DFT results

Within r²SCAN, monoclinic RuIr2Te6 (C2/m, No. 12) is found to have a reflectance (450 nm) of 51 %, a reflectance (550 nm) of 52 %, a reflectance (633 nm) of 49 % and a reflectance (650 nm) of 49 %.
trigonal Ba2CaBi2 (P-3m1, No. 164) was studied in r2SCAN shifted to the HSE06 gap + SOC, where its refractive index at 589 nm (across c) equals 3.53 and its refractive index at 589 nm (along c) equals 3.58.
monoclinic C17H15CdNO6 (C2/c, No. 15) was studied in r2SCAN+rVV10, where its field gradient Vzz (N) equals -6.36 ×10²¹ V/m², its field gradient's asymmetry (N) equals 0.11, its quadrupole coupling size (N) equals 3.15 MHz, its highest NQR line (N) equals 2.45 MHz, its field gradient Vzz (Cd) equals 11.1 ×10²¹ V/m² and its field gradient's asymmetry (Cd) equals 0.82.
Within r²SCAN, tetragonal La2IrSn8 (P4/mmm, No. 123) is found to have an interband ε2 (0.5 eV) of 94, an interband ε2 (0.75 eV) of 61, an interband ε2 (1 eV) of 75, an interband ε2 (1.25 eV) of 56, an interband ε2 (1.5 eV) of 41 and an interband ε2 (2 eV) of 25.
monoclinic Li2TbSbS4 (P2/m, No. 10) was studied in r2SCAN shifted to the HSE06 gap, where its refractive index at long wavelengths equals 2.79, its electronic permittivity equals 7.81, its refractive index at 589 nm equals 3.11, its birefringence at long wavelengths equals 0.189, its birefringence at 589 nm equals 0.289 and its onset of direct absorption at 1 per μm equals 2.50 eV.
monoclinic Rb3La2CeTe6 (C2/m, No. 12) was studied in HSE06, where its computed band gap equals 2.22 eV.
Within r2SCAN+rVV10, monoclinic LaBiCl6 (C2/m, No. 12) is found to have a mean Bader charge (La) of 2.13 e, a mean Bader charge (Bi) of 1.79 e and a mean Bader charge (Cl) of -0.65 e.
paraelectric SbSI was studied in r2SCAN+rVV10, where its bulk over shear modulus equals 1.75, its longitudinal sound speed equals 2.70 km/s, its transverse sound speed equals 1.54 km/s, its mean sound speed equals 1.71 km/s, its Debye temperature equals 164 K and its minimum lattice thermal conductivity equals 0.33 W/(m K).
monoclinic Ni3PS (P21/m, No. 11) was studied in r²SCAN, where its permittivity at 633 nm (ε1) equals -3.7 and its permittivity at 633 nm (ε2) equals 12.
Within r²SCAN, monoclinic La2FeSn2 (C2/m, No. 12) is found to have a largest spin moment within a sphere of 2.98 μB.
Y2Rh6BC (Fm-3m) was studied in r²SCAN, where its electrons per atom (filled shells, Y 4d) equals 1.9, its band centre from the Fermi level (filled shells, Y 4d) equals -2.83 eV, its electrons per atom (filled shells, Rh 4d) equals 8.2, its band centre from the Fermi level (filled shells, Rh 4d) equals -2.63 eV, its electrons per atom (filled shells, B 2p) equals 2.4 and its band centre from the Fermi level (filled shells, B 2p) equals -4.34 eV.
tetragonal Sc2Ru5GeB2 (P4/mbm, No. 127) was studied in r²SCAN, where its interband ε2 (3 eV) equals 18 and its interband ε2 (5 eV) equals 13.
Within r²SCAN, tetragonal CrGa2 (P4/mmm, No. 123) is found to have a quadrupole coupling size (Ga) of 57.7 MHz and a highest NQR line (Ga) of 30.7 MHz.
cubic ordered Ta0.5Nb0.5Mn2 (F-43m, No. 216) was studied in r²SCAN, where its net magnetic moment equals 0.00 μB/atom.
Within r²SCAN, BaPd2As2 (I4/mmm) is found to have a wavelength (dip in reflectance) of 470 nm and a reflectance (dip in reflectance) of 34 %.
Within r2SCAN+rVV10, orthorhombic Rb2PuCl5 (Pnma, No. 62) is found to have a site moments (Pu) of 4.72 μB.